DFT results

## Li₂ZnSnO₄ (100) (#119)
PET-MAD results
adsorption energy of whole NH3 by a learned potential, which relaxed the structures: -0.88 eV